Calculated properties

Calculations on randomly distributed substitutional Ta on Cu sites in Cu [Fm-3m, #225] (5.8 defects per 100 lattice sites, static lattice, directionally averaged) with LDA + Kubo-Greenwood on PBEsol geometries yield a residual resistivity of 85.0 μΩ cm and a residual resistivity per defect concentration of 15 μΩ cm per % of sites.